r²SCAN-D4//ωB97X-D3(BJ) predicts that the gas-phase ion-pair formation e⁻ + GaHMe2 → GaHMe⁺ + CH3⁻ + e⁻ (remark: not checked against measurements) has a thermochemical threshold Eth(0 K) of 9.65 eV.